Computed values

Compound, Space group, Case, Method, Remark, Result
antipolar Pbca phase of Hf0.5Zr0.5O2 with In substituted on 18.8% of the cation sites and 4.69% of the O sites vacant for charge compensation, -, "stress-free, one quasi-random Hf13Zr13In6O61 cell", r2SCAN+rVV10, not checked against measurements, "min(apc, bpc, cpc) 5.053 Å; intermediate axis length of the pseudocubic unit cell 5.100 Å; longest pseudocubic lattice parameter 5.209 Å"
bilayer 1T-ZrSe2 with antiparallel AbC–CbA stacking order, -, "under a vertical pressure of 8 GPa, sites lettered from the bottom, anions in capitals", HSE06-D3(BJ) on r2SCAN+rVV10 geometries, "not checked against measurements; sensitive to the layer spacing, which this method didn't relax", energy (enthalpy) change on going from AbC AcB to this stacking 413.08 meV per unit cell
SiO2/Si3N4 interface, -, N atom (bonded to 3 Si at 1.73 to 1.79 Å; 4.9 Å from the defect's centre; 3.1 Å into the amorphous Si3N4 from the interface) at an O vacancy (charge 0; 0.4 Å into the amorphous Si3N4 from the interface) in a stack, r2SCAN ΔSCF on HSE06 geometries, atoms' shifts narrowly missed their lab check; one small model of the interface, N 1s chemical shift relative to the same atom in the absence of the defect -0.03 eV
H-loss channel forming GaHCl⁻ in DEA to gaseous GaH2Cl, -, -, B2GP-PLYP-D3(BJ)//ωB97X-D3(BJ), not checked against measurements, "Eth (thermochemical, 0 K) 1.35 eV"
non-crystalline InGaZnO4, -, "Zn atom (bonded to 5 O; 2.46 Å from the defect) at interstitial H (charge -1; as a hydroxyl; nearest metals Zn at 2.5 Å, Ga at 2.7 Å, Zn at 2.7 Å, In at 2.8 Å and Zn at 2.8 Å)", HSE06 on r2SCAN geometries, "such values missed their lab check; a learned potential made the glass; metals trap two of the electrons, and in HSE06 such forms are almost never as stable as charge +1; includes a lasting rearrangement of the glass", ⁶⁷Zn NMR quadrupolar coupling parameter C_Q -8.8 MHz
amorphous Ta2O5 surface with an OH density of 4.7 nm⁻², -, "reaction Ru(acac)2(CO)2 → Ru(acac)(CO)2* + acac* (Ru(acac)2(CO)2 = bis(acetylacetonato)dicarbonylruthenium), 1.27 nm² cell, gas at 10 Pa", transition-state theory on rev-vdW-DF2//r2SCAN+rVV10, "this method missed its lab check on sticking probabilities; crowded by its periodic images; from a constrained structure, not a true saddle; one patch of a glass that a learned potential made; the product can fall back, so it assumes a further step that takes 1 s; the slab has a lower form; with estimated vibrations", "log10 of the net turnover frequency in s⁻¹ at 150 °C, neglecting competing reactions -16.2; log10 of the net turnover frequency in s⁻¹ at 250 °C, neglecting competing reactions -16.3; log10 of the net turnover frequency in s⁻¹ at 350 °C, neglecting competing reactions -16.4; log10 of the net turnover frequency in s⁻¹ at 450 °C, neglecting competing reactions -16.5"
the (120) twin boundary in monoclinic ZrO2, -, -, DFT-r2SCAN, -, distance of closest approach between O atoms 2.44 Å; shortest O-Zr distance 1.97 Å; distance of closest approach between Zr atoms 3.18 Å
HfZrO4, Pc, "C on O's site next to interstitial H, polar orthorhombic phase, Hf and Zr in alternate (001) planes, charge -3, at a 4-fold site of O, C1 symmetry, atom: the defect's H, with 1 Zr, 2 Hf and 5 O as neighbours", DFT-r2SCAN, the structure may be metastable in r2SCAN, maximum eigenvalue of the atom's 3×3 on-site Hessian block (all other atoms frozen) 8.37 eV/Å²; middle eigenvalue of the on-site force-constant matrix with all other atoms held fixed 5.85 eV/Å²; minimum principal value of the onsite force-constant tensor Φii (all other atoms clamped) 3.91 eV/Å²; harmonic ZPE(H) − ZPE(D) 68 meV
CH3CHCH adsorbed on Si-terminated MnP-type RhSi(011) (axes b < a < c), -, -, RPBE//rev-vdW-DF2, the same calculation in rev-vdW-DF2 missed its lab check, "E_f (vs. CH4(g), H2(g)) 3.01 eV"
uncovered (110) face of tungsten, -, "surface W atom (bonded to H and 10 W; level with the adsorbate-free surface's top heavy atom; one of 2 alike) beside the adsorbed product of the step aniline → NHPh* + H* (aniline dissociates at a bond to H), coverage 0.88 per nm²", r2SCAN+rVV10, the product may have lower forms, W–H bond length 1.89 Å; lower end of the W–W bond-length range 2.68 Å; longest W–W bond 3.16 Å
InP, #216, "In-site Fe at the (111) ISF, charge 0, relative to its site in the bulk", PBEsol on rescaled r2SCAN geometries (VASP), not checked against measurements, "E_seg (hexagonal stacking, 0.4 Å from the fault midplane toward the cation face) 0.002 eV; site energy at 3.0 Å from the fault center toward the anion face (hexagonal stacking) -0.006 eV"
one added water molecule (whole or as two hydroxyls) in amorphous In-Ga-Zn oxide (In:Ga:Zn = 3:2:1), -, "at a site beside a void where it rests at charge 0 as two hydroxyls, with O bonded to In at 2.19 Å, In at 2.27 Å, In at 2.38 Å, and O bonded to Ga at 1.96 Å, Ga at 2.02 Å", DD-PBE0, "a learned potential made the glass; not checked against measurements, and a related check on crystals missed; one site in one model", energy of two hydroxyls relative to the intact molecule -0.12 eV